CePtIn (P-62m) by r²SCAN => formation energy per atom -1.06 eV/atom
RhGeTe4 (C2/m) by r²SCAN+rVV10 => formation energy per atom -0.24 eV/atom
Ru3AlSi2 (No. 123) by r²SCAN => formation energy per atom -0.74 eV/atom
La2IrSn3 (Cm) by r²SCAN => formation energy per atom -0.75 eV/atom
GdMgGa (No. 189) by r²SCAN => formation energy per atom -0.54 eV/atom
Ba4Cu3O6Se (No. 229) by r²SCAN => formation energy per atom -1.94 eV/atom
NiCuAl2 (No. 123) by r²SCAN => formation energy per atom -0.47 eV/atom
Pd5Pt5Zn2 (C2/m) by r²SCAN => formation energy per atom -0.25 eV/atom
Gd3In5O12 (No. 230) by r²SCAN => formation energy per atom -2.47 eV/atom
VAt2 (P-3m1) by r²SCAN+rVV10 => formation energy per atom -0.58 eV/atom
Ba8SrGa2 (No. 12) by r²SCAN => formation energy per atom -0.15 eV/atom
Gd2TiMoO8 (No. 82) by r²SCAN => formation energy per atom -3.21 eV/atom